Formula; Symmetry; Functional; Maximum volumetric magnetic entropy change for a field change of 5 T [mJ/(cm³ K)]; Peak specific magnetic entropy change (ΔB = 5 T) [J/(kg K)]
Bi2NiMnO6; C2/c; classical Monte Carlo in a field (on HSE06's couplings and r2SCAN+U's moments); 28; 3.2
SrBiMnFeO6; R3; classical Monte Carlo in a field (on HSE06's couplings and r2SCAN+U's moments); 33; 4.7